Simulation summary

Calculations on a P$_{N}$ center (site 1 of 6) in YTa$_{3}$N$_{6}$ [P2$_{1}$/m, no. 11] (doped with 8.33% phosphorus) with RS-DDH+SOC yield a calculated occupied-unoccupied gap of 0.062 eV.

With HSEsol, we obtain for a Te$_{S}$ center in HfSn$_{3}$S$_{2}$Se$_{6}$ [P2/m, no. 10] (1-in-4 replacement) a calculated occupied-unoccupied gap of 0.184 eV.

Calculations on an As$_{Si}$ center (site 6 of 11) in SnSi$_{11}$ [Pm, no. 6] (1-in-22 replacement) with r²SCAN yield a calculated occupied-unoccupied gap of 0.000 eV.

With DD-r2SCANH, we obtain for a Sb$_{Ag}$ center in AgAlS$_{2}$ [P3m1, no. 156] (1-in-9 replacement) a calculated occupied-unoccupied gap of 1.030 eV, a total magnetization of the cell of 2 μB and a maximum local spin moment of 0.429 μB.

With GGA-PBEsol, we obtain for a Sb$_{Se}$ center in ordered Cd$_{0.75}$Zn$_{0.25}$S$_{0.5}$Se$_{0.5}$ [Cmm2, no. 35] (1-in-8 replacement) (remark: doubtful: the moment doesn't fit the electron count, so bands are partly filled on this k-mesh) a calculated occupied-unoccupied gap of 0.000 eV.

Calculations on a Va$_{N}^{×}$ center (site 6 of 6) in ScAl$_{2}$N$_{3}$ [P3m1, no. 156] (48-site supercell) with HSE yield a calculated occupied-unoccupied gap of 0.000 eV, a total magnetization of the cell of 1 μB and a maximum local spin moment of 0.058 μB.

Calculations on an As$_{Se}$ center (next to 3 Hf) in Hf$_{2}$ZrS$_{4}$Se$_{2}$ [P3m1, no. 156] (1-in-8 replacement) with HSE06+D3(BJ) yield a calculated occupied-unoccupied gap of 0.000 eV.

With GGA-PBEsol, we obtain for a Mn$_{Rh}$ center in Sr$_{3}$ScRhO$_{6}$ [R$\bar{3}$c, no. 167] (1-in-4 replacement) a calculated occupied-unoccupied gap of 0.618 eV.

With mTASK, we obtain for a neutral N vacancy in Mg3MnN3 [P-3] (42-atom cell) a calculated occupied-unoccupied gap of 0.000 eV.

Calculations on a Va$_{In}^{×}$ center (site 4 of 4) in ordered In$_{0.8}$Ga$_{0.2}$As$_{0.6}$Sb$_{0.4}$ [Cm, no. 8] (30-site supercell) with HSE yield a calculated occupied-unoccupied gap of 0.000 eV.

With HSE, we obtain for a Mo$_{Si}$ center in SiC$_{2}$N$_{4}$ [Pn$\bar{3}$m, no. 224] (1-in-8 replacement) a calculated occupied-unoccupied gap of 2.268 eV, a total magnetization of the cell of 2 μB and a maximum local spin moment of 0.968 μB.

Calculations on In$_{5}$Ga$_{2}$P$_{6}$As [R3m, no. 160] with vdW-DF3-opt1 yield a calculated occupied-unoccupied gap of 0.032 eV.

With DD-r2SCANH, we obtain for Au substituting for V in scheelite-type YVO4 [I41/a] (1 in 4) a calculated occupied-unoccupied gap of 1.875 eV, a total magnetization of the cell of 2 μB and a maximum local spin moment of 0.442 μB.

Calculations on Sn6GeSi9 [Cm] with PBEsol+D3(BJ) yield a calculated occupied-unoccupied gap of 0.000 eV.

Calculations on CuSnAsS$_{4}$ [Imma, no. 74] with optPBE-vdW yield a calculated occupied-unoccupied gap of 0.103 eV.

Calculations on a Va$_{Sb}^{×}$ center (site 4 of 4) in ordered In$_{0.25}$Ga$_{0.75}$Sb [P3m1, no. 156] (32-site supercell) with HSE yield a calculated occupied-unoccupied gap of 0.000 eV.

With HISS, we obtain for Y$_{2}$VO$_{5}$ [C2/c, no. 15] a calculated occupied-unoccupied gap of 4.038 eV and a maximum local spin moment of 0.784 μB.

With rev-vdW-DF2, we obtain for a neutral P vacancy (site 3 of 3) in In5P3AsSb [Cm] (30-atom cell) a calculated occupied-unoccupied gap of 0.000 eV.

Calculations on As substituting for Te (AsTe) in K$_2$RbTeH [P4/mmm, #123] (substituted fraction x = 1/8) with revPBE0 yield a calculated occupied-unoccupied gap of 2.006 eV, a total magnetization of the cell of 1 μB and a maximum local spin moment of 0.328 μB.

With optB86b-vdW, we obtain for an In$_{As}^{×}$ center (next to 4 In) in ordered In$_{0.875}$Ga$_{0.125}$P$_{0.75}$As$_{0.25}$ [Pm, no. 6] (32-site supercell) a calculated occupied-unoccupied gap of 0.000 eV.

With GFN1-xTB (tight binding), we obtain for a neutral Si vacancy (next to 3 Ge and 1 Si) in SiGe [Amm2] (under +1.5% of biaxial strain in the (10-10) plane, 32-atom cell) a calculated occupied-unoccupied gap of 0.000 eV.

Calculations on Hf$_{2}$MoO$_{6}$ [P$\bar{1}$, no. 2] with HISS yield a calculated occupied-unoccupied gap of 3.002 eV and a maximum local spin moment of 1.307 μB.

Calculations on a Na$_{K}^{×}$ center (next to 4 As, 3 K, 3 Na and 1 Rb) in ordered Rb$_{0.5}$K$_{1.5}$NaAs [P3m1, no. 156] (32-site supercell) with DFT-LDA yield a calculated occupied-unoccupied gap of 0.167 eV.

With HSE12s, we obtain for ordered Cd$_{0.5}$Hg$_{0.5}$S$_{0.25}$Te$_{0.75}$ [R3m, no. 160] a calculated occupied-unoccupied gap of 0.175 eV.

With GGA-PBEsol, we obtain for a Va$_{C}^{×}$ center (site 3 of 6) in PbSi$_{2}$C$_{3}$ [P3m1, no. 156] (36-site supercell) (remark: doubtful: the moment doesn't fit the electron count, so bands are partly filled on this k-mesh) a calculated occupied-unoccupied gap of 0.000 eV.

With SOGGA, we obtain for a Va$_{As}^{×}$ center (site 4 of 6) in GaAl$_{6}$As$_{6}$Sb [Cm, no. 8] (42-site supercell) a calculated occupied-unoccupied gap of 0.000 eV.

Calculations on a Hg$_{Li}$ center (9-fold site) in alpha-Li$_{3}$Sb (doped with 4.17% mercury) with GGA-PBEsol yield a calculated occupied-unoccupied gap of 0.000 eV.

With HSE, we obtain for a Se$_{P}$ center (next to 3 Ga and 1 In) in ordered In$_{0.5}$Ga$_{0.5}$P$_{0.375}$As$_{0.625}$ [P3m1, no. 156] (1-in-9 replacement) a calculated occupied-unoccupied gap of 0.000 eV.

Calculations on a Br$_{Te}$ center (site 3 of 4) in MgCd$_{5}$Se$_{2}$Te$_{4}$ [P3m1, no. 156] (1-in-12 replacement) with HSE yield a calculated occupied-unoccupied gap of 0.000 eV.

With DD-RSH-CAM, we obtain for a Kr$_{i}^{×}$ center in RbLiPbCl$_{6}$ [P312, no. 149] (27-site supercell) a calculated occupied-unoccupied gap of 4.580 eV.

With HSE06+D3(BJ), we obtain for a Sb$_{Se}$ center (site 2 of 3) in Sn$_{2}$GeS$_{3}$Se$_{3}$ [P3m1, no. 156] (1-in-12 replacement) a calculated occupied-unoccupied gap of 0.000 eV.

With r²SCAN, we obtain for a Va$_{P}^{×}$ center in Sr$_{3}$Ca$_{3}$As$_{4}$P$_{2}$ [P$\bar{6}$2m, no. 189] (36-site supercell) a calculated occupied-unoccupied gap of 0.178 eV.